Computed values

Calculations on the ligand transfer F* + Htfac → tfac* + HF (tfac = trifluoroacetylacetonate), which hands tfac to a top Li atom (originally bonded to 5 F) on LiF(100) (in-plane supercell area: 1.18 nm2) with r²SCAN+rVV10 (remark: not checked against measurements) yield an adsorption energy before reaction (negative if bound) of -0.76 eV and a reaction energy (from the separated reactants to the adsorbed products, before desorption) of 1.05 eV.
Calculations on a Zn atom (neighbours O at 1.92, 1.97 and 1.98 Å; H at 1.66 Å; nearest metal Zn at 2.52 Å; 1.66 Å from the defect) at interstitial H (charge -1; as H on metal; nearest metals Zn at 1.7 Å, Zn at 1.7 Å, Ga at 2.9 Å, Zn at 3.2 Å and Zn at 3.2 Å) in a-GaZnO (Ga:Zn = 1:5) with LAK ΔSCF on r²SCAN geometries (remark: not checked against measurements; a learned potential made the glass; usually not the lowest form at this charge; without the cell's charged background, about 0.2 eV higher per unit of positive charge) yield a core-level Zn 2p binding-energy shift (relative to its element's mean in the defect-free film) of -0.37 eV.
With r²SCAN+rVV10 on rev-vdW-DF2 geometries, we obtain for an ordered monolayer of the carboxylic acid C7HF5O2 (R-COOH → RCOO* + H*, R = pentafluorophenyl, H* on a surface anion) on bare wurtzite ZnO(10-10) (2.39 molecules per nm², 2 per cell) (remark: this kind of calculation missed its lab check; such changes were mostly too negative) a change in work function on coating (the step in the vacuum level, with no band bending) of -0.07 eV.
With HSE06 hybrid DFT, we obtain for the Ge-vacancy pair (Ge_Si–v_N) in beta-silicon nitride (ground-state structure at each charge state q) (remark: not checked against measurements) a lowest principal value of the elastic dipole (positive if it expands the crystal) (charge +1, Fermi level at the valence band top) of -8.5 eV, a middle principal value of the elastic dipole (positive if it expands the crystal) (charge +1, Fermi level at the valence band top) of 1.1 eV and a highest principal value of the elastic dipole (positive if it expands the crystal) (charge +1, Fermi level at the valence band top) of 15.0 eV.
Calculations on Cu on Ga's site near the interface of amorphous Al2O3 on amorphous InGa3Zn2O8 (0.4 Å into the amorphous InGa3Zn2O8 from interface 1, at a site bonded to 4 O) with HSE06 hybrid DFT (remark: one site in one model; a metastable level; the glass itself may hold the carrier; includes a wider rearrangement of the stack; includes rebonding) yield a mass-weighted displacement ΔQ between the charge states (+1/0) of 16.0 amu^½ Å.
Calculations on a Mo atom (bonded to 4 N) of intact adsorbed Mo(NtBu)2(NMe2)2 on amorphous SiO2 with 4.1 F per nm² (coverage 0.69 per nm²) with PBEsol ΔSCF on r²SCAN+rVV10 geometries (remark: not checked against measurements; one small patch, and a learned potential made the glass; the surface is metastable, as it has a lower form; less sure for a transition metal in a compound) yield a core-level Mo 3d5/2 binding-energy shift (relative to Mo bonded to 4 N in gaseous Mo(NtBu)2(NMe2)2) of 1.03 eV.
Calculations on a vacancy of O next to interstitial H in HfO2 (space group Pca21) (charge -3, at a 3-fold site of O, C1 symmetry) with r2SCAN meta-GGA (remark: the structure may be metastable in r2SCAN) yield a mean distance from H to 2 Hf neighbours (for the defect's H) of 1.897 Å and a net spin moment of 0 μB.
With optB88-vdW//rev-vdW-DF2, we obtain for the reaction SiH* → H* + Si* on Si-terminated Mo3Si(110) precovered with 4.4 Cl per nm² (periodic surface cell of 1.35 square nanometres) (remark: not checked against measurements) a reaction energy (each species adsorbed separately) of 0.26 eV.